DFT results

HSE run on alpha-aluminum(III) oxide (R-3c), oxygen divacancy (Va_O–Va_O), charge +1, spin 1/2, about Ci symmetry, nucleus: O with 4 Al at 1.86 to 1.99 Å, 1.94 Å from the atom with the most spin, mean of 2 alike finished: isotropic ¹⁷O hyperfine coupling a = -12.2 MHz, axial ¹⁷O hyperfine coupling b (A∥ = a + 2b) = -3.17 MHz, quadrupole coupling eQVzz/h of ¹⁷O = 1.91 MHz, field-gradient asymmetry η = 0.59, net spin on the atom (in its Voronoi cell) = 0.025 electrons, net s spin on the atom (in its PAW sphere) = 0.001 electrons
detailed balance with unit sticking on rev-vdW-DF2 run on CH2CCH2 adsorbed on Pt(111) (remark: this method missed its lab check on binding energies) finished: log10 of the desorption rate constant in s⁻¹ (200 °C) = -6.9, log10 of the desorption rate constant in s⁻¹ (300 °C) = -2.6, log10 of the desorption rate constant in s⁻¹ (400 °C) = 0.4
PBEsol + Boltzmann transport with a constant mean free path run on Nb7As4 (C2/m), r2SCAN structure, axes b < c < a (remark: not checked against measurements) finished: transverse orbital magnetoresistance Δρ/ρ (averaged over three axes, with field times mean free path at 100 T nm) = 6.0 %, transverse orbital magnetoresistance Δρ/ρ (averaged over three axes, with field times mean free path at 1000 T nm) = 110 %, longitudinal orbital magnetoresistance Δρ/ρ (averaged over three axes, with field times mean free path at 100 T nm) = 3.6 %, longitudinal orbital magnetoresistance Δρ/ρ (averaged over three axes, with field times mean free path at 1000 T nm) = 51 %
r²SCAN run on InGaZnO4 in a low-density amorphous state at 4.75 g/cm³, O atom (bonded to 1 In, 1 Ga and 1 Zn at 1.84 to 2.16 Å), undefected host, quenched structure no. 3 (remark: such values missed their lab check; a learned potential made the glass) finished: quadrupole coupling C_Q of ¹⁷O = 4.24 MHz, field-gradient asymmetry η = 0.28
r2SCAN + spin-orbit coupling + Boltzmann transport with a constant mean free path run on PbNb3S6 (P6_3/mcm), geometry optimized at the r²SCAN level (remark: the same calculation in r2SCAN missed its lab check; so anisotropic that a polycrystal's value can lie far from the mean; numerically unsure, as it hardly conducts in one direction) finished: ordinary weak-field Hall coefficient at 295 K (negative if electron-like) (field along a) = 8.82 ×10⁻¹⁰ m³/C, ordinary weak-field Hall coefficient at 295 K (negative if electron-like) (field along c) = 16.5 ×10⁻¹⁰ m³/C, ordinary weak-field Hall coefficient at 295 K (negative if electron-like) (averaged over directions) = 11.4 ×10⁻¹⁰ m³/C
r²SCAN run on amorphous 1:4:1 indium-gallium-zinc oxide, O atom (bonded to 2 In and 1 Ga; 2.71 Å from the defect) at an O vacancy (charge +2; the missing O was bonded to 2 In and 1 Ga; nearest metals Ga at 2.2 Å, In at 2.5 Å, In at 2.6 Å, Ga at 3.1 Å and In at 3.4 Å) (remark: such values missed their lab check; a learned potential made the glass) finished: quadrupole coupling C_Q of ¹⁷O = 5.14 MHz, field-gradient asymmetry η = 0.54
HSE run on oxygen vacancy in amorphous In–Ga–Zn–O (In:Ga:Zn = 1:3:6), simulation cell of 154 atoms, sample ID 4 (remark: a learned potential made the glass; not checked against measurements; corrected for the glass's own relaxation) finished: long-range migration barrier from the deepest site (charge +2) = 1.18 eV
r²SCAN run on V_O+H complex in a-InGaO with In:Ga = 2:1, defect charge +1, H bridging two In at 1.94 and 1.94 Å, H to nearest O 2.52 Å (remark: a learned potential made the glass; this method's wavenumbers just missed their lab check) finished: highest harmonic wavenumber of H = 1301 cm-1, Bader charge of H = -0.49 e
r2SCAN + Boltzmann transport with a constant mean free path run on MoAs2 (C2/m), r2SCAN structure, axes b < c < a (remark: not checked against measurements) finished: transverse orbital magnetoresistance Δρ/ρ (averaged over three axes, with field times mean free path at 100 T nm) = 1.1 %, transverse orbital magnetoresistance Δρ/ρ (averaged over three axes, with field times mean free path at 1000 T nm) = 41 %, longitudinal orbital magnetoresistance Δρ/ρ (averaged over three axes, with field times mean free path at 100 T nm) = 0.59 %, longitudinal orbital magnetoresistance Δρ/ρ (averaged over three axes, with field times mean free path at 1000 T nm) = 19 %
r2SCAN+rVV10 run on Ca and Ti co-doped wurtzite GaN (4.17% and 4.17% of cation sites, respectively), stress-free, single Ga44Ca2Ti2N48 special quasirandom structure, lowest-barrier path found without constraints for polarization reversal in 48 formula units finished: volume per cation site (at the transition state) = 23.70 Å³, c/a ratio (at the transition state) = 1.643, calculated band gap (at the transition state) = 2.2 eV
r2SCAN+rVV10 run on borosilicate glass with four B to 15 Si (modelled as Si30B8O72), reaction Si-O + HF → Si-F + H-O of one molecule with one Si-O bond, at one 1.63 Å bond picked as typical, with the attacked Si bonded to 4 O, and the leaving O to 2 Si at an angle of 126° to the bond, with the molecule beside it, before it reacts (remark: the glass is a bond-switching model) finished: distance from the attacked Si to the leaving O = 1.65 Å, distance from the attacked Si to the molecule's F = 4.01 Å, distance from the molecule's F to the transferred H = 0.94 Å, distance from the leaving O to the transferred H = 1.81 Å
HSE06 on r2SCAN+rVV10 geometries run on La-doped wurtzite Al0.75Sc0.25N with La on 16.7% of cation sites, (0001) film, -2% biaxial strain, Al28Sc12La8N48 SQS cell, homogeneous polarization switching via the h-BN-like structure (remark: not checked against measurements) finished: switching barrier = 385.6 meV per formula unit
r2SCAN + a Boltzmann size-effect model run on Al2Y (Fd-3m), single-crystalline, (110) top surface, I ∥ [1-10], specularity parameter p = 0 at all surfaces (remark: not checked against measurements; its bulk resistivity comes from a calculation that missed its lab check) finished: thin-film resistivity at 295 K (5 nm thick) = 44.9 μΩ cm, thin-film resistivity at 295 K (10 nm thick) = 36.6 μΩ cm, thin-film resistivity at 295 K (20 nm thick) = 32.2 μΩ cm
r2SCAN+rVV10 run on HfO2:Sm (Pca2₁, 12.5% cation-site substitution, 3.12% of O sites vacant for charge balance), fully relaxed, single Hf28Sm4O62 SQS finished: density = 9.996 g/cm³, effective polar phonon frequency = 287 cm-1
r2SCAN+rVV10 run on Sr and Sn co-doped wurtzite AlN (4.17% and 4.17% of cation sites, respectively), fully relaxed, single Al44Sr2Sn2N48 SQS (remark: the same calculation in HSE06 missed its lab check) finished: calculated band gap (counting any defect levels) = 3.3 eV
LDA on r2SCAN+rVV10 geometries run on (11-20) 180° domain wall in R3c LiNb0.864Ta0.136O3, the Y wall, one random arrangement of 220 sites (remark: not checked against measurements) finished: wall energy = 109 mJ/m², mean barrier for the wall to move one step, held flat = 27 mJ/m²
RPBE//r2SCAN+rVV10 run on otherwise hydrogen-terminated InN(0001) 2×2 surface with nitrogen adatoms, reaction CH3* → CH3(g) (desorption of a radical) at a surface N adatom, adjacent In-H group, surface supercell of 1.30 nm² (remark: not checked against measurements) finished: desorption energy = 3.41 eV
ωB97M-V/SMD//B3LYP-D4 with no outer waters run on binding of F⁻ to [SnF5(H2O)]⁻ in water to give [SnF6]²⁻ and H2O (remark: this method missed its lab check; the method's mean absolute error on like measurements is 8.1 log units) finished: log10 of the binding constant at 25 °C = 17.6, standard Gibbs energy of reaction at 25 °C = -100.3 kJ/mol
RPBE-D3//r2SCAN+rVV10 run on bis(N,N'-diisopropylacetamidinato)manganese adsorbed on α-cristobalite SiO2(101) with 4.9 single silanols per nm², molecular adsorption, coverage 0.61 nm⁻² (remark: the same calculation in r2SCAN+rVV10 missed its lab check; at best metastable, as a reacted form is lower in r2SCAN+rVV10) finished: adsorption energy (negative if bound) = -1.11 eV
HSE run on Σ13 (510)[001] symmetric tilt grain boundary in diamond-cubic Si (remark: not checked against measurements; a lower structure may exist) finished: grain boundary energy = 0.701 J/m²
transition-state theory on rev-vdW-DF2//r2SCAN+rVV10 run on pristine Mo(110), tricarbonyl(trimethylenemethane)ruthenium adsorbed on a full inhibitor layer of acetic acid (bound by AcOH → C2H3O* + O* + ½ H2; 3.9 per nm²), lateral cell area 1.54 nm², under 10 Pa of gas (remark: not checked against measurements; the inhibitors move aside, over an unknown barrier; with estimated vibrations) finished: log10 of the equilibrium fractional coverage by the intact molecule, ignoring reactions (250 °C) = -10.7
r2SCAN with HSE06 band edges run on HfSiO4 (I41/amd), interstitial C, with the pure elements as reservoirs (remark: a lower state may be missing; not checked against measurements) finished: formation energy with Fermi level in mid gap = 7.06 eV, most stable charge with Fermi level in mid gap = 0.00 e
HSE06 + Boltzmann transport with a constant mean free path run on Na2Ca2Ta3O10 (I4/mmm), r2SCAN structure (remark: not checked against measurements) finished: transverse orbital magnetoresistance Δρ/ρ (averaged over three axes, with field times mean free path at 100 T nm) = 1.2 %, transverse orbital magnetoresistance Δρ/ρ (averaged over three axes, with field times mean free path at 1000 T nm) = 69 %, longitudinal orbital magnetoresistance Δρ/ρ (averaged over three axes, with field times mean free path at 100 T nm) = 1.2 %, longitudinal orbital magnetoresistance Δρ/ρ (averaged over three axes, with field times mean free path at 1000 T nm) = 13 %
r2SCAN+rVV10 run on iPrOH adsorbed on bare cubic TaN(100), distorted, coverage 0.65 per nm², intact (remark: the thin slab distorts; the surface is metastable, as it has a lower form) finished: net Bader charge on the adsorbate = -0.02 e, work function change on adsorption = -0.54 eV